crystal	space group	functional	result
BaFe$_{2}$Nb$_{4}$O$_{14}$	P-1, #2	r2SCAN+U	C$_{11}$ 125 GPa; C$_{12}$ 45.0 GPa; C$_{13}$ 33.2 GPa; C$_{22}$ 94.3 GPa; C$_{23}$ 20.3 GPa; C$_{33}$ 57.1 GPa
Heusler ScPt$_{2}$Al	-	r2SCAN meta-GGA	C$_{11}$ 172 GPa; C$_{12}$ 168 GPa; C$_{44}$ 38.6 GPa
Ba$_{3}$Ru(CN)$_{3}$	P6$_{3}$/m, #176	r2SCAN meta-GGA	C$_{11}$ 81.2 GPa; C$_{12}$ 50.8 GPa; C$_{13}$ 15.1 GPa; C$_{33}$ 113 GPa; C$_{44}$ 9.6 GPa
Be$_{2}$(BO$_{3}$)F	R-3c, #167	r2SCAN meta-GGA	C$_{11}$ 346 GPa; C$_{12}$ 100 GPa; C$_{13}$ 58.0 GPa; C$_{33}$ 159 GPa; C$_{44}$ 20.7 GPa; C$_{14}$ 7.4 GPa
Zr$_{2}$RhZn$_{16}$	R3m, #160	r2SCAN meta-GGA	C$_{11}$ 202 GPa; C$_{12}$ 80.0 GPa; C$_{13}$ 69.7 GPa; C$_{33}$ 199 GPa; C$_{44}$ 59.1 GPa; C$_{14}$ -4.9 GPa
Cs2CrCl5·4H2O	C2/c	r2SCAN+U	C$_{44}$ 10.0 GPa; C$_{55}$ 8.8 GPa; C$_{66}$ 8.2 GPa; C$_{15}$ 3.3 GPa; C$_{25}$ 0.3 GPa; C$_{35}$ -0.6 GPa
Heusler LiAg$_{2}$Sn	-	r2SCAN meta-GGA	C$_{11}$ 75.6 GPa; C$_{12}$ 66.1 GPa; C$_{44}$ 42.4 GPa
LiFeF4	C2/c	r2SCAN+U	C$_{44}$ 58.5 GPa; C$_{55}$ 11.4 GPa; C$_{66}$ 27.1 GPa; C$_{15}$ 1.1 GPa; C$_{25}$ -2.9 GPa; C$_{35}$ -6.4 GPa
MnTa$_{2}$S$_{6}$	P-1, #2	r2SCAN+rVV10	C$_{44}$ 27.5 GPa; C$_{55}$ 24.6 GPa; C$_{66}$ 14.0 GPa; C$_{14}$ -7.5 GPa; C$_{15}$ 1.1 GPa; C$_{16}$ -1.1 GPa
CaFe2(P2O7)2	P-1	r2SCAN+U	C$_{24}$ 2.7 GPa; C$_{25}$ -28.4 GPa; C$_{26}$ 6.2 GPa; C$_{34}$ -11.0 GPa; C$_{35}$ -13.4 GPa; C$_{36}$ 15.7 GPa
SrNiAl$_{3}$	Pnma, #62	r2SCAN meta-GGA	C$_{11}$ 114 GPa; C$_{12}$ 34.7 GPa; C$_{13}$ 39.3 GPa; C$_{22}$ 140 GPa; C$_{23}$ 54.6 GPa; C$_{33}$ 135 GPa
kyanite-type Al2GeO5	P-1	r2SCAN meta-GGA	C$_{44}$ 110 GPa; C$_{55}$ 154 GPa; C$_{66}$ 80.4 GPa; C$_{14}$ 14.9 GPa; C$_{15}$ -20.7 GPa; C$_{16}$ -8.5 GPa
CrRu$_{3}$	Imm2, #44	r2SCAN meta-GGA	C$_{11}$ 486 GPa; C$_{12}$ 133 GPa; C$_{13}$ 170 GPa; C$_{22}$ 507 GPa; C$_{23}$ 144 GPa; C$_{33}$ 489 GPa
Zr$_{2}$IrCu	P2$_{1}$/m, #11	r2SCAN meta-GGA	C$_{11}$ 213 GPa; C$_{12}$ 128 GPa; C$_{13}$ 115 GPa; C$_{22}$ 240 GPa; C$_{23}$ 140 GPa; C$_{33}$ 184 GPa
Y3Mg2Au3In	Amm2	r2SCAN meta-GGA	C$_{44}$ 32.6 GPa; C$_{55}$ 49.0 GPa; C$_{66}$ 45.8 GPa
Sc$_{6}$Ni$_{2}$Cu	Immm, #71	r2SCAN meta-GGA	C$_{11}$ 115 GPa; C$_{12}$ 62.1 GPa; C$_{13}$ 55.5 GPa; C$_{22}$ 111 GPa; C$_{23}$ 64.5 GPa; C$_{33}$ 117 GPa
Cu$_{5}$Ag	Pmmm, #47	r2SCAN meta-GGA	C$_{44}$ 86.2 GPa; C$_{55}$ 37.6 GPa; C$_{66}$ 82.3 GPa
CoAuS$_{2}$	P6$_{3}$/mmc, #194	r2SCAN meta-GGA	C$_{11}$ 173 GPa; C$_{12}$ 56.4 GPa; C$_{13}$ 71.8 GPa; C$_{33}$ 368 GPa; C$_{44}$ 25.1 GPa
Ba$_{3}$MgGe$_{2}$O$_{8}$	P-3m1, #164	r2SCAN meta-GGA	C$_{11}$ 166 GPa; C$_{12}$ 64.4 GPa; C$_{13}$ 37.6 GPa; C$_{33}$ 243 GPa; C$_{44}$ 39.5 GPa; C$_{14}$ 2.9 GPa
Cu2NiS3	Cc	r2SCAN meta-GGA	C$_{44}$ 22.5 GPa; C$_{55}$ 21.1 GPa; C$_{66}$ 29.0 GPa; C$_{15}$ 7.4 GPa; C$_{25}$ -10.5 GPa; C$_{35}$ 1.9 GPa
Y12Ni6In	Im-3	r2SCAN meta-GGA	C$_{11}$ 103 GPa; C$_{12}$ 38.0 GPa; C$_{44}$ 27.6 GPa
Nb$_{3}$BrCl$_{7}$	Cm, #8	r2SCAN+rVV10	C$_{11}$ 110 GPa; C$_{12}$ 29.2 GPa; C$_{13}$ 8.2 GPa; C$_{22}$ 109 GPa; C$_{23}$ 8.4 GPa; C$_{33}$ 29.1 GPa
Zr$_{3}$AuAl$_{3}$	Cmcm, #63	r2SCAN meta-GGA	C$_{11}$ 146 GPa; C$_{12}$ 95.0 GPa; C$_{13}$ 117 GPa; C$_{22}$ 232 GPa; C$_{23}$ 39.6 GPa; C$_{33}$ 209 GPa
MgVN2	P2/c	r2SCAN meta-GGA	C$_{11}$ 433 GPa; C$_{12}$ 88.5 GPa; C$_{13}$ 97.8 GPa; C$_{22}$ 393 GPa; C$_{23}$ 63.3 GPa; C$_{33}$ 422 GPa